Calculated properties

[rev-vdW-DF2 on r2SCAN+rVV10 geometries] Ta2O5 in non-crystalline form, one Kr atom, at one cell's bottleneck, in a ring of 6 Ta and 6 O atoms, centred 1.66 Å from the nearest atom of the undisturbed glass, closest contact Kr to O 2.50 Å (remark: not checked against measurements; a learned potential made the glass; bonds of the glass change; one of the path's saddles is unconfirmed, so the barrier may be too low): percolation barrier for permeation through the glass, measured from the free gas = 4.82 eV, diffusion barrier (highest point on the lowest-barrier path through the glass, relative to the lowest-energy site) = 3.56 eV
[r2SCAN+rVV10] amorphous SiOₓ with x = 1.5 (modelled as Si44O66), one N2 molecule, at one cell's bottleneck, in a ring of 8 Si and 6 O atoms, centred 2.07 Å from the nearest atom of the undisturbed glass, closest contact N to O 2.44 Å (remark: not checked against measurements; the glass is a bond-switching model; the top is approximate, as no saddle converged): percolation barrier for permeation through the glass, measured from the free gas = 1.35 eV, diffusion barrier (highest point on the lowest-barrier path through the glass, relative to the lowest-energy site) = 1.64 eV, ΔE_ZPE for the barrier to permeation = 0.06 eV
[PBE0-D3(BJ) on r2SCAN+rVV10 geometries] amorphous MgAl2O4, one triplet O2 molecule, at one cell's bottleneck, in a ring of 4 Al, 1 Mg and 5 O atoms, centred 1.93 Å from the nearest atom of the undisturbed glass, closest contact O to Al 2.22 Å (remark: not checked against measurements; a learned potential made the glass; bonds of the glass change; the search can miss sites where the gas takes an electron or reacts; for the intact gas, which may also react with the glass; the gas is partly an ion, which semilocal DFT favours; some of the gas's spin passes to the glass; one of the path's saddles is unconfirmed, so the barrier may be too low; a lower path may be missing): percolation barrier for permeation through the glass, measured from the free gas = 4.75 eV, diffusion barrier (highest point on the lowest-barrier path through the glass, relative to the lowest-energy site) = 3.12 eV